GaN, substitutional B impurity at the N site (BN)
functional: r2SCAN with HSE06 band edges
remark: such peaks were too low in GaN
emission peak energy for radiative hole capture in charge state -1: 1.28 eV

monoclinic As2Se3, interstitial F atom (F_{i})
functional: r2SCAN+rVV10 with HSE06 band edges
remark: a lower state may be missing; such peaks were too low in GaN
photoluminescence peak energy for radiative recombination of a conduction-band electron with the defect in charge state 0: 1.09 eV

α-Al2O3, substitutional Cr impurity at the Al site (CrAl)
functional: r2SCAN with HSE06 band edges
remark: such peaks were too low in GaN; this method missed its lab check on levels
photoluminescence peak energy for radiative recombination of a conduction-band electron with the defect in charge state +1: 5.04 eV

B-Ta2O5, substitutional Br impurity at the O site (BrO), occupying 4e with 2 Ta neighbours at an average 1.91 Å
functional: r2SCAN with HSE06 band edges
remark: such peaks were too low in GaN; this method missed its lab check on levels
photoluminescence peak energy for radiative recombination of a conduction-band electron with the defect in charge state +3: 1.46 eV

bixbyite In2O3 in Ia-3, Se on O's site
functional: r2SCAN with HSE06 band edges
remark: such peaks were too low in GaN
emission peak energy for radiative hole capture in charge state 0: 0.79 eV

ScAl7N8 in Cm, substitutional La impurity at the Al site (LaAl), chemically ordered alloy, 2a site, 4 N neighbors, mean bond length 1.91 Å
functional: r2SCAN with HSE06 band edges + a polaron self-interaction correction
remark: such peaks were too low in GaN
photoluminescence peak energy for radiative recombination of a conduction-band electron with the defect in charge state +1: 3.91 eV

3C-SiC in F-43m, interstitial Ar atom (Ar_{i})
functional: r2SCAN with HSE06 band edges
remark: the carriers may be the host's own; a lower state may be missing; such peaks were too low in GaN
emission peak energy for radiative hole capture in charge state +1: 1.09 eV

anatase TiO2 in I4_1/amd, interstitial Cl atom (Cl_{i})
functional: r2SCAN with HSE06 band edges
remark: a lower state may be missing; such peaks were too low in GaN
emission peak energy for radiative hole capture in charge state -1: 0.93 eV

ZrO2 in Pca21, N on O's site, on the 4a site with 3 Zr + 1 O neighbours at a mean 2.23 Å
functional: r2SCAN with HSE06 band edges
remark: such peaks were too low in GaN; this method missed its lab check on levels
photoluminescence peak energy for radiative recombination of a conduction-band electron with the defect in charge state 0: 2.27 eV

ferroelectric LiNbO3 in R3c, substitutional Cr impurity at the Nb site (CrNb)
functional: r2SCAN with HSE06 band edges
remark: a charge may not be stable; such peaks were too low in GaN; this method missed its lab check on levels
photoluminescence peak energy for radiative recombination of a conduction-band electron with the defect in charge state 0: 1.50 eV

baddeleyite-type HfO2, substitutional Cd impurity at the Hf site (CdHf)
functional: r2SCAN with HSE06 band edges + a polaron self-interaction correction
remark: a charge may not be stable; such peaks were too low in GaN
photoluminescence peak energy for radiative recombination of a conduction-band electron with the defect in charge state -1: 3.40 eV

B-Nb2O5 in C2/c, C on O's site, on the 8f site with 2 Nb neighbours at a mean 1.94 Å
functional: r2SCAN with HSE06 band edges
remark: such peaks were too low in GaN
emission peak energy for radiative hole capture in charge state -2: 1.91 eV

cubic SrTiO3 in Pm-3m, interstitial Ni
functional: r2SCAN with HSE06 band edges
remark: a lower state may be missing; such peaks were too low in GaN
photoluminescence peak energy for radiative recombination of a conduction-band electron with the defect in charge state +3: 1.64 eV

ZnSe, interstitial Ru atom (Ru_{i})
functional: r2SCAN with HSE06 band edges
remark: a lower state may be missing; such peaks were too low in GaN
emission peak energy for radiative hole capture in charge state 0: 1.07 eV

α-Si3N4, substitutional B impurity at the Si site (BSi), substitutional on Wyckoff letter c (multiplicity 6), nitrogen coordination number 4, mean neighbour distance 1.73 Å
functional: r2SCAN with HSE06 band edges + a polaron self-interaction correction
remark: such peaks were too low in GaN; this method missed its lab check on levels
photoluminescence peak energy for radiative recombination of a conduction-band electron with the defect in charge state 0: 4.09 eV

C in Fd-3m, interstitial P atom (P_{i})
functional: r2SCAN with HSE06 band edges
remark: a lower state may be missing; such peaks were too low in GaN
photoluminescence peak energy for radiative recombination of a conduction-band electron with the defect in charge state +1: 3.54 eV